| compound | space group | functional | remark | volume [A^3/atom] |
|---|---|---|---|---|
| Sn2InTlTi2 | Pm | PBEsol | - | 20.6 |
| Au4GeSb3 | Pm-3m | PBEsol | - | 21.8 |
| TiCu2Al4 | R3m | r2SCAN | - | 14.8 |
| Co2Mn2SiGe | Pmn2_1 | PET-OMat-S (machine-learned potential) | - | 12.5 |
| Ni3CaSr5Si9 | Amm2 | PBEsol | - | 20.8 |
| Ru2SrBaO6 | Imm2 | r2SCAN | - | 12.6 |
| Sn8Pd7 | P2/m | PET-MAD-S 1.6 (machine-learned potential) | - | 20.2 |
| Mg6SSe5 | C2/m | HSE06 | - | 19.9 |
| SnAu2SrS4 | I222 | r²SCAN0 | - | 25.8 |
| AlNdH6 | R-3m | CHGNet 0.3.0 (machine-learned potential) | - | 9.4 |
| AlAuClBr3 | P1 | LDA | - | 27.2 |
| CoHfAs | Pnma | r2SCAN | - | 14.6 |
| Al3Ni2CoHf3 | P-62m | BLYP | - | 16.1 |
| RuNb5 | P4/mmm | PET-OMat-S (machine-learned potential) | - | 17.5 |
| Zn3MgSeTe3 | Pmm2 | PBEsol | - | 27.6 |
| NiLuYbBaO5 | Imm2 | HSE06 | doubtful: the pseudopotential, basis or grid may have caused an error | 13.2 |